Calculated properties

At the DFT-LDA level, Au substituting for Hg in HgZnSeTe (R3m) (25% Au) shows a density of states within about 0.4 eV of the Fermi level of 0.179 states/eV per atom.